Calculated properties

Task: estimate the GGA-PBE result for Li₂TaNbO₆ (R3) (remark: doubtful: it includes the strain energy of another functional's geometry).
Answer: energy of mixing from LiTaO3 and LiNbO3 in the R3c structure 2.853 meV/atom